We ran r²SCAN+D3(BJ)-ATM on La2LuSn2 (Immm) and found that its mean atomic volume is 31 Å3/atom.

We ran PBEsol on SrPd3B (Imma) (cell parameters taken from SrNi3B) and found that its calculated band gap is 0.0 eV.

When KAuCl4 (C2/c) is calculated with MACE-MPA-0 (machine-learned potential) (remark: without LO-TO splitting), the top zone-centre optical mode is 337 cm-1.

When Sn2Pb2SeTe3 (Cmmm) (at 3 GPa) is calculated with HSE06, the calculated band gap is 0.0 eV.

We ran r2SCAN on Mo2IrPt5 (Amm2) (+2% biaxial strain in the (001) plane) and found that its unit-cell parameter a is 4.677 Å, its unit-cell edge length b is 5.610 Å, its c-axis lattice parameter is 9.456 Å, its density ρ is 18.20 g/cm3, its average distance from each atom to its closest neighbor is 2.701 Å and its shortest Mo–neighbor distance in the first coordination shell is 2.740 Å.

When NbRh (P4/mmm) is calculated with PBEsol, the calculated band gap is 0.0 eV. As measured, it has a band gap of 0 eV (L1_0, a metal, no gap).

We ran r2SCAN on cubic double perovskite Sr2AlNbO6 (ε_[111] = +1.2%, uniaxial) and found that its mean atomic volume is 12 Å3/atom.

We ran r2SCAN on Mo2IrAg2Pt3 (Pmm2) (-2% uniaxial strain along [001]) and found that its unit-cell parameter a is 2.765 Å, its unit-cell edge length b is 4.593 Å, its c-axis lattice parameter is 9.661 Å, its density ρ is 16.04 g/cm3, its average distance from each atom to its closest neighbor is 2.763 Å and its shortest Pt–neighbor distance in the first coordination shell is 2.765 Å.

We ran HSE12s on Cr2Pd3Pt5 (Pm) (spins alternating (001) planes) and found that its average DOS within approximately ±0.2 eV of the Fermi level is 0.472 states/eV per atom, its spin polarization near EF is -30.44 % and its maximum site-projected spin moment is 3.676 μ_B.

We ran r2SCAN on V4W (I4/m) and found that its mean atomic volume is 14 Å3/atom.

When SrAg2SnS3Se (P2) is calculated with SevenNet-0 (machine-learned potential), the G_VRH is 9.78 GPa, the aggregate Young's modulus Y (VRH) is 26.21 GPa, the largest normal-mode wavenumber at the simulation cell's Brillouin-zone center is 305.5 cm-1, the energy difference ΔE with respect to the P1 ordered configuration is -0.897 meV atom⁻¹, the Poisson's ratio (Voigt–Reuss–Hill average) is 0.340 and the longitudinal wave velocity of the polycrystalline aggregate is 2.882 km s⁻¹.

We ran PBEsol on RuNiAl2 (P4/mmm) (+3% (100) biaxial strain) and found that its average DOS within approximately ±0.2 eV of the Fermi level is 0.267 states/eV per atom, its average Fermi velocity is 5.619 10⁵ m/s, its strain energy is 25.36 meV atom⁻¹ and its direction-averaged in-plane stress σip (positive for tension) is 10.31 GPa.

When Mn2Fe5Co (Imm2) is calculated with PBEsol, the enthalpy of formation is 0.0 eV per atom.

When MgPd5Cu2 (I4/mmm) is calculated with PBEsol, the mean atomic volume is 14 Å3/atom.

When In2Se (C2/m) (+1.2% (100) biaxial strain) is calculated with PBEsol, the mean atomic volume is 26 Å3/atom.

We ran HSE12s on Fe2Pt3Pd7 (C2/m) (applied [010]–[100] shear of +3.6%) and found that its net magnetic moment μ is 0.9 μB/atom.